Simulation summary

- near-interface arsenic vacancy at the Al2O3/In0.5Ga0.5As(001) interface with cation termination, 4.9 Å into the In0.5Ga0.5As from interface 1, its upper cation-terminated (001) face against Al2O3: HISS (remark: one site in one model; one charge is only metastable; the defect moves or rebonds away from this site; includes a wider rearrangement of the stack; the same calculation in HSE06 missed its lab check) Fermi level position above the In0.5Ga0.5As VBM where the stable charge state changes between -2 and -3 1.26 eV